Crystal & Case & Theory & N-Ge-N angle [degrees] \\
\hline
gaseous GeF2(NH2)2⁺ & doublet, cation of: diaminodifluorogermane & ωB97X-D3(BJ) & 107 \\